Crystal & Symmetry & System & Functional & Remark & Result & lab value \\
\hline
In$_3$Mo$_2$Sb & Fmm2, orthorhombic & - & PET-OMat-S (machine-learned potential) & - & E$_f$ 0.17 eV/atom & - \\
AlCuNiSr & R3m, rhombohedral & - & PBEsol+DMFT & - & largest paramagnetic-state d-shell local moment at long times 0.038 μ_B; largest unscreened (instantaneous) d-shell local moment 0.922 μ_B; quasiparticle mass enhancement factor m*/m$_b$ 1.104 & - \\
MoRu$_2$W & Pmmm, orthorhombic & - & r2SCAN & - & ρ 13.60 g/cm3; avg. NN distance r$_{NN}$ 2.736 Å; a 2.780 Å; lattice parameter b 3.806 Å; lattice parameter c 5.563 Å; avg. NN distance at the Ru site (12 neighbors) 2.751 Å & - \\
SrC$_2$ (strontium carbide) & P4$_2$/mnm, tetragonal & - & LDA & - & E$_f$ 0.20 eV/atom & SrC2 (I4/mmm): formation enthalpy -18 kcal/mol (298 K) \\
Ge$_4$HfNi$_2$V & P4mm, tetragonal & - & HSE06 & - & net magnetization 0.35 μB/atom & - \\
As$_2$In$_4$NP & Cm, monoclinic & at 2 GPa & PET-MAD-S 1.6 (machine-learned potential) & without LO-TO splitting & highest phonon wavenumber at q = 0 (without LO–TO splitting) 467 1/cm & - \\
Ba5SeS3Te & Cm & - & RS-DDH & - & theoretical minimum direct band gap 3.216 eV & - \\
La2InSbTe6 & Cm & - & HSE06+D3(BJ) & - & E$_f$ -0.92 eV/atom & - \\
HfNi$_6$Ti & Cmmm, orthorhombic & - & HSE06 & - & near-Fermi-level density of states (DOS, window half-width ≈ 0.2 eV) 0.361 states/eV per atom & - \\
InO$_2$V & R-3m, rhombohedral & +4.5% shear strain between [0001] and [1-100] & HSE03 & - & theoretical band gap 0.00 eV & - \\
Ga$_2$N$_4$SnZn & Pmm2, orthorhombic & - & r2SCAN & - & volume 12.4 Å³ per atom & - \\
Br$_6$Cs$_2$SrZn & Fm-3m, cubic & - & MACE-MPA-0 (machine-learned potential) & - & K$_0$ 21 GPa & - \\